Simulation summary

crystal	symmetry	theory	remark	formation energy [eV/atom]
Mg2Sb2O7	C2/m	SCAN+rVV10	-	-2.06
AuZn4	I4/mmm	HSE06	doubtful: this method may have relaxed the cell to another structure than the given one	-0.11
Sr2SeH2	P-3m1	r²SCAN	-	-1.31
NbZn2Al	P4/mmm	OFR2	-	-0.30
ScIn2N3	Imm2	MS2	doubtful: it includes the strain energy of another functional's geometry	-0.52
CsRbHfBr4I2	Cm	LDA	doubtful: it includes the strain energy of another functional's geometry	-1.80
Hf2WAl3	R-3m	r2SCAN+SOC	-	-0.40
Na2CaCd2Te4	C2/m	PBEsol+D3	doubtful: it includes the strain energy of another functional's geometry	-0.82
ordered Hg0.75Zn0.25Te	Amm2	r²SCAN	-	-0.28
In3AlN3Sb	Cm	HSE06	-	0.02
Al3TaO7	C2221	r2SCAN+rVV10	-	-2.87
CdZn5S4Se2	P3m1	MACE-MPA-0+D3(BJ) (machine-learned potential)	-	-0.75
PtZnAg2	P-6m2	SevenNet-0 (machine-learned potential)	-	0.00
Ag2HgGeSe3Te	Cm	PBEsol	-	-0.14
ordered Cd0.4Zn0.6O	Cm	r²SCAN	-	-1.43
MgCd4ZnO6	Pm	PBEsol	-	-1.27